Computed values

bare W(110), tetrakis(dimethylamido)hafnium adsorbed, 1.13 nm² cell
functional: r²SCAN+rVV10
closest approach of the molecule's Hf to any surface W atom: 2.97 Å
closest approach of the molecule's N to any surface W atom: 2.30 Å
largest relative Hf–N bond length change (elongation) in the adsorbed molecule: 7 %
net molecular charge in the adsorbed state (Bader partitioning): -0.37 e